DFT results

Task: estimate the dielectric-dependent range-separated hybrid r²SCAN result for free-standing 2H-WS2 monolayer with an adsorbed F atom.
Answer: highest thermodynamically stable charge state 1 e and most negative stable charge state -1 e

Q: What does DFT-r2SCAN give for orthorhombic rhodium silicide [Pnma]?
A: The bulk density of states at the Fermi energy is 0.266 states/(eV atom).

Task: estimate the PBE0-D3(BJ)/SMD//B3LYP-D4 with no outer waters and a literature proton hydration energy result for the aqueous half-reaction [MoO2Cl2(H2O)2] + e⁻ ⇌ [MoOCl2(OH)2(H2O)]⁻ (remark: the same calculation in ωB97M-V/SMD missed its lab check; the method's mean absolute error on like measurements is 0.38 V).
Answer: standard half-cell reduction potential versus SHE 0.32 V

Task: estimate the DD-PBE0 result for O interstitial in amorphous In-Ga-Zn-O (In:Ga:Zn = 2:1:2) (at a site where it rests at charge 0 as a peroxide ion, with O bonded to Zn at 1.99 Å, Zn at 2.05 Å, and O bonded to Ga at 2.10 Å, In at 2.24 Å, Zn at 2.25 Å) (remark: a learned potential made the glass; not checked against measurements, and a related check on crystals missed; a single hole may be bound too weakly; one site in one model).
Answer: (0/-) charge transition level below the CBM 0.49 eV, (-/2-) charge transition level below the CBM 1.61 eV, (0/-) charge transition level above the VBM 2.58 eV and (-/2-) charge transition level above the VBM 1.46 eV

Q: What does r²SCAN ΔSCF on r²SCAN+rVV10 geometries give for a surface Hf atom (bonded to 6 O, and to N of the adsorbate; 1.6 Å below the adsorbate-free surface's top heavy atom) beside the adsorbed product of the step O-H* + SiMe2(NMe2)2 → O-SiMe2(NMe2)* + HNMe2 on hydroxylated m-HfO2(-111) slab with 2.3 singly coordinated and 2.3 bridge-bonded OH groups per nm² of surface (at a coverage of 0.76/nm²) (remark: its lab check passed, but had no case like this; the product may have lower forms; less sure for a transition metal in a compound)?
A: The ΔE_B(Hf 4f7/2) relative to the substrate line is 0.19 eV, the initial-state component of the Hf 4f7/2 binding energy shift with respect to the substrate line is 0.16 eV and the final-state contribution to the Hf 4f7/2 core-level shift relative to the substrate peak is 0.03 eV.

Task: estimate the rev-vdW-DF2 result for tetragonal pentamolybdenum trisilicide (100) [I4/mcm] (outer planes as cut: Si2/Mo2/Mo2Si2/Mo2 at depths of 0.0/0.9/1.6/2.4 Å, axes: 9.7 × 9.7 × 4.9 Å) (remark: not checked against measurements).
Answer: electron work function 5.09 eV

Q: What does transition-state theory on optB88-vdW//r²SCAN+rVV10 give for the reaction Hf(NMe2)4 → C8H23HfN4* + H* (by C-H scission; Hf(NMe2)4 = tetrakis(dimethylamido)hafnium) at a full inhibitor layer of chlorotrimethylsilane (bound by SiMe3Cl → SiC3H9* + Cl*; 2.0 per nm²), less one molecule per cell, on bare W(110) (1.48 nm² cell, gas at 10 Pa) (remark: not checked against measurements; an unconfirmed saddle; the inhibitors move aside, over an unknown barrier; with estimated vibrations)?
A: The Arrhenius activation energy of the reaction from the adsorbed state at 250 °C is 0.47 eV, the log10 of the rate constant from the adsorbed state in s⁻¹ at 250 °C is 8.6, the log10(k_rev/s⁻¹) at 250 °C is 7.2 and the log10 of the fraction of impinging molecules that react at 250 °C is 0.0.

Task: estimate the DFT-r2SCAN result for the vacancy in cubic aluminum [Fm-3m].
Answer: relaxation volume in a 108-site supercell -4.0 Å3 and S_f^vib 1.3 k_B

Task: estimate the HSE06 on r²SCAN geometries result for a hydroxyl's H at interstitial H (charge -1; with two electrons trapped on metals) in amorphous indium-gallium oxide (3:1 In:Ga) (remark: such values missed their lab check, which had only other elements; a learned potential made the glass; most sites may ionize in a larger cell; some sites aren't minima in HSE06; some sites include a lasting rearrangement of the glass; most sites are probably less stable than at charge +1).
Answer: unsigned quadrupolar coupling C_Q of the ²H nucleus, average of 15 sites 0.243 MHz, unsigned quadrupolar coupling C_Q of the ²H nucleus, lowest value among 15 sites 0.096 MHz, ²H C_Q magnitude (max. of 15 sites) 0.302 MHz, 1σ variation over 15 sites in the unsigned ²H NMR quadrupolar coupling C_Q 0.057 MHz, size of the quadrupole coupling C_Q of ²H (mean over the 6 sites where its O is bonded to 2 In) 0.266 MHz and size of the quadrupole coupling C_Q of ²H (mean over the 5 sites where its O is bonded to 3 In) 0.197 MHz

Q: What does LAK + Landauer transport give for the rock-salt TiN(001) / bcc Mo(110) junction (stack order bottom → top, 5:7 coincidence-lattice match, strained by at most 2.6%, twist angle 9° between consecutive crystals' close-packed rows) (remark: the same calculation in r2SCAN missed its lab check on sharp joins of pure metals; an idealized interface)?
A: The RA is 1.06 fΩ m², the average reflection probability for electrons incident from the lower TiN is 54.0 %, the average reflection probability R for electrons incident from the upper Mo side is 55.8 % and the G/A (Landauer) is 0.5182 ×10¹⁵ S/m².

Task: estimate the DFT-r2SCAN result for an O atom (bonded to 2 In, 1 Ga and 1 Zn; 3.56 Å from the defect) at interstitial H (charge -1; as H on metal; nearest metals Ga at 1.7 Å, Ga at 1.8 Å, Ga at 2.5 Å, In at 2.8 Å and Ga at 3.2 Å) in amorphous InGaZnO4 (cooled at 270 K/ps) (remark: not checked against measurements; a learned potential made the glass; usually not the lowest form at this charge; includes a lasting rearrangement of the glass; without the cell's charged background, about 0.2 eV higher per unit of positive charge; with the core hole its sign may differ).
Answer: initial-state ΔBE(O 1s) vs. the O mean in the defect-free film -0.16 eV and change in the atom's initial-state O 1s binding energy on introducing the defect -0.09 eV

Q: What does DLPNO-CCSD(T)/CBS//B3LYP-D4 plus ωB97M-V/SMD solvation give for the aqueous cleavage of the B-O bond of [BF3-OH]⁻ by HF with H3O⁺ (3 further explicit waters, etchant at 1 mol/L, its parts already together, direct path with no adduct) (remark: this method missed its lab check)?
A: The Gibbs energy of activation at 25 °C taken as the largest increase from the reactants or any preceding minimum is 67.5 kJ mol⁻¹ and the common logarithm of the transition-state theory (TST) rate per bond per second with 1 molar pre-associated etchant at 25 °C is 1.0.

Task: estimate the a mean-field microkinetic model on RPBE//rev-vdW-DF2 (worse than guessing on published processes) result for thermal atomic layer deposition of NiAl on the Al/Ni-terminated NiAl(110) surface with sequential pulses of allyl(cyclopentadienyl)nickel and Al(CH3)3 (doses: 10 Pa for 2 s then 100 Pa for 10 s, with 5 s purges) (remark: this model missed its lab check; the model has no sink for the precursor's carbon, so any that stays limits growth; no growth of NiAl, with solid C favoured; that may be false, as this functional puts deposition too far uphill; not yet steady).
Answer: net Al loading per cycle at T = 300 °C 0.022 atoms/nm² and net Ni loading per cycle at T = 300 °C 0.00 atoms/nm²

Task: estimate the LC-ωPBE-D3(BJ)/SMD//B3LYP-D4 with no outer waters result for the aqueous half-reaction [MoOF4(HF)] + H⁺ + e⁻ ⇌ [MoF5(H2O)] (remark: the same calculation in ωB97M-V/SMD missed its lab check; the method's mean absolute error on like measurements is 0.44 V).
Answer: standard half-cell reduction potential versus SHE 0.61 V

Q: What does ωB97M(2)//PBE0-D3(BJ) give for the gas-phase reaction AsH2(tBu) + NH3 → AsH2(NH2) + isobutane (remark: not checked against measurements; the barrier from the reactants' complex may be much higher)?
A: The single-step enthalpy barrier at 298 K from separated reactants is 273.1 kJ mol⁻¹.

Q: What does dielectric-dependent r²SCAN hybrid on r²SCAN geometries give for the Frank–Shockley partial in AlN [P63mc] (Burgers vector 1/6⟨2-203⟩, line along ⟨11-20⟩, fault plane (0001), lowest core structure found, dipole array with cores 16 Å apart) (remark: not checked against measurements)?
A: The average line energy of the Al- and N-terminated dislocation cores, sum of core, elastic strain and fault terms is 2.578 eV/Å.

Q: What does rev-vdW-DF2 give for a 6-atom Nb cluster on monolayer h-BN (lowest form found, unreacted with the surface) (remark: the same calculation in r2SCAN+rVV10 missed its lab check)?
A: The energy per atom to break the cluster up completely into isolated adatoms on the surface is 3.66 eV, the binding energy of one atom to the rest of the adsorbed cluster, relative to an isolated adatom (positive if bound) is 4.45 eV, the formation energy per metal atom (reference: bulk metal) is 2.63 eV, the energy to split into supported clusters of 4 and 2 atoms is 4.71 eV and the energy to split into supported clusters of 3 and 3 atoms is 2.99 eV.

Q: What does r²SCAN+rVV10 give for SiH3Cl on Si0.5Ge0.5(100)-(2×1):H, one H on every dimer atom (molecularly adsorbed at 0.82 per nm²) (remark: not checked against measurements; one random arrangement of the alloy)?
A: The adsorption energy, negative when adsorption is favourable is -0.27 eV.

Q: What does DFT-r2SCAN give for an O atom (bonded to 2 In and 1 Ga at 1.86 to 2.17 Å) in amorphous indium-gallium oxide (1:2 In:Ga) (undefected host, quenched structure no. 1) (remark: such values missed their lab check; a learned potential made the glass)?
A: The ¹⁷O quadrupole coupling constant (C_Q) is 4.88 MHz and the η_Q is 0.87.

Task: estimate the HSE06 on r²SCAN geometries result for an H atom (neighbours In at 1.81 Å (which has 3 O), Zn at 1.82 Å (3 O); nearest O at 2.92 and 2.96 Å) at an O vacancy holding one H (charge +1; as H on metal; the missing O was bonded to 1 In, 1 Ga and 2 Zn; nearest metals In at 2.0 Å, Zn at 2.3 Å, Zn at 2.4 Å, Ga at 2.7 Å and Zn at 3.5 Å) in amorphous In-Ga-Zn-O (In:Ga:Zn = 1:1:2) (remark: such values missed their lab check, which had only other elements; a learned potential made the glass; includes a lasting rearrangement of the glass).
Answer: ²H quadrupolar coupling constant (C_Q) 0.052 MHz and η_Q 0.52

Q: What does ωB97M(2)//PBE0-D3(BJ) give for the gas-phase reaction BiH2(vinyl) → BiH + C2H4 (remark: not checked against measurements; the products need a change of spin)?
A: The enthalpy of activation at 298 K (one step) is 121.0 kJ mol⁻¹.

Task: estimate the r²SCAN+rVV10 result for the reaction IiPr → C9H15N2* + H* (by C-H scission; IiPr = 1,3-diisopropylimidazol-2-ylidene) on clean Cu(111) (slab cell with a surface area of 1.48 nm²) (remark: this method missed its lab check on barriers).
Answer: activation barrier relative to the adsorbed state 1.36 eV and saddle-point energy relative to the isolated reactants -0.93 eV

Task: estimate the r²SCAN+rVV10 result for the reaction O-H* + HfCl4 → O-HfCl3* + HCl at a full inhibitor layer of (dimethylamino)trimethylsilane (bound by SiMe3(NMe2) + H* → SiC3H9* + C2H7N; 2.8 per nm²), less one molecule per cell, on amorphous SiO2 with 4.1 OH per nm² (1.45 nm² cell) (remark: not checked against measurements; one patch of a glass that a learned potential made; the slab has a lower form).
Answer: saddle-point energy relative to the isolated reactants -0.22 eV, activation barrier relative to the adsorbed state 0.69 eV, increase in TS energy caused by the inhibitor, relative to the uninhibited surface, each at its best site 0.51 eV, ΔE, separated reactants → adsorbed products -0.52 eV and overall energy change of reaction from isolated reactants to isolated products -0.03 eV

Q: What does r²SCAN + T-matrix and Boltzmann transport give for carbon at the boron position in cubic boron arsenide [F-43m] (charge state q = 0, spin S = 1/2) (remark: this method missed its lab check; leaves out scattering by the defect's spin or reorientation; rough, as its electronic state depends on the k-points; sensitive to a small gap between the defect's levels)?
A: The κ_L at room temperature with 1 × 10¹⁷ defects/cm³ is 1440 W m-1 K-1, the phonon heat conductivity for 1 × 10¹⁸ defects per cubic centimetre at room temperature is 1320 W m-1 K-1, the κ_lat(300 K) at a defect concentration of 1×10¹⁹ cm⁻³ is 765 W m-1 K-1, the κ_ph (T = 300 K, N_def = 1 × 10²⁰ cm⁻³) is 226 W m-1 K-1 and the κ_lat(300 K) at a defect concentration of 1×10²¹ cm⁻³ is 78.9 W m-1 K-1.

Task: estimate the ωB97M-V//PBE0-D3(BJ) result for the gas-phase reaction [InEt]2 → 2 InEt.
Answer: ΔH_298K of dissociation 36.0 kJ mol⁻¹, reaction free energy at 298 K and 1 bar -10 kJ mol⁻¹, reaction free energy at 500 K and 1 bar -44 kJ mol⁻¹ and reaction free energy at 700 K and 1 bar -78 kJ mol⁻¹

Task: estimate the rev-vdW-DF2 result for Se-site Cl in free-standing 1T-PtSe2 single layer (remark: a lower bound, as the guest's own compounds aren't counted; not checked against measurements).
Answer: E_f (q = 0, Pt-rich, μ_Cl from Cl2 gas) -0.11 eV and E_f (q = 0, Se-rich, μ_Cl from Cl2 gas) 0.32 eV

Task: estimate the ωB97M-V//ωB97X-D3(BJ) result for gaseous Hf(NMe2)3 (name: tris(dimethylamido)hafnium) (remark: not checked against measurements).
Answer: vertical IE 5.41 eV and adiabatic ionisation potential (AIP) 5.23 eV

Q: What does RPBE give for P at the (20-21)[1-210] symmetric tilt grain boundary in hcp Ru (one solute atom per 0.72 nm²) (remark: only its sign in r2SCAN was checked against measurements)?
A: The Rice-Wang ΔW_sep per solute, no solute migration to a better surface site after cleavage (< 0 embrittling) is -1.07 eV.

Task: estimate the a collision-limit estimate on r²SCAN-D4//PBE0-D3(BJ) with Lindemann falloff result for the gas-phase reaction Al(CH3CH(CH2)CH3)2(dmap) → Al(CH3NCH2CH(CH3)O)(CH3CH(CH2)CH3)2 + CH3 (dmap: 1-dimethylamino-2-propoxide) (remark: not checked against measurements).
Answer: log10 of the upper-bound rate coefficient in s⁻¹ (300 °C, 100 Pa N2 buffer gas) -4.9

Task: estimate the HSE06 on r²SCAN geometries result for an H atom (neighbours Ga at 1.59 Å (which has 3 O), Zn at 1.82 Å (3 O); nearest O at 2.62 and 2.88 Å) at an O vacancy holding two H (charge +1; as two H on metals; the missing O was bonded to 2 Ga and 1 Zn; nearest metals Ga at 1.7 Å, Zn at 1.8 Å, Ga at 2.9 Å, Zn at 3.5 Å and Zn at 3.5 Å) in amorphous gallium-zinc oxide (1:5 Ga:Zn) (remark: a learned potential made the glass; this form is never the stable one in HSE06).
Answer: isotropic ¹H HFCC 48.5 MHz, A_min(¹H) (hyperfine principal value of smallest magnitude) 45.4 MHz, intermediate-magnitude principal value of the ¹H hyperfine tensor 47.1 MHz and largest-magnitude principal value of the ¹H hyperfine tensor 53.1 MHz

Task: estimate the B3LYP-D4/C-PCM with no outer waters result for the aqueous species RuI(H2O)5²⁺ (octahedral, S = 1/2).
Answer: Ru–I bond length 2.655 Å, shortest Ru–O(water) distance 2.043 Å and longest Ru–O(H2O) bond 2.113 Å

Q: What does PBE0-D3(BJ) give for the gas-phase reaction Ge(iPr)4 → Ge(iPr)3 + iPr?
A: The reaction enthalpy for bond cleavage at 298 K is 283.1 kJ mol⁻¹ and the entropy of reaction, ΔS_rxn (T = 298 K, P = 1 bar) is 227 J/(mol K).